Computed values

Compound & Symmetry & Method & Formation energy [eV/atom] \\
\hline
ZrTi2Si3O12 & P1 & PBEsol & -2.99 \\